DFT-r2SCAN predicts that cubic aluminium [Fm-3m] (uniaxial strain εzz, z ⊥ (110), εxx = εyy = εxy = 0) (remark: not checked against measurements; the functionals may not fail in the same way; in r2SCAN an instability sets in before the peak) has a theoretical strength σth without Poisson contraction (uniaxial strain, first Cauchy stress peak) of 12.0 GPa, an engineering tensile strain at peak stress of 30 % and an ideal strength normalized by the longitudinal modulus of 0.078. LAK + Landauer transport gives the Σ9 (221)[1-10] symmetric tilt grain boundary in fluorite NiSi2 (remark: the same calculation in r2SCAN missed its lab check on pure metals' clean boundaries) an areal resistance of 2.66 fΩ m², a mean electron reflection probability of 59.0 % and an areal Landauer conductance of 0.2223 ×10¹⁵ S/m².